DFT results

crystal & symmetry & functional & reflectance (450 nm) [%] & reflectance (550 nm) [%] & reflectance (633 nm) [%] & reflectance (650 nm) [%] \\
\hline
Pt4BiP & C2/m & r²SCAN & 52 & 54 & 56 & 56 \\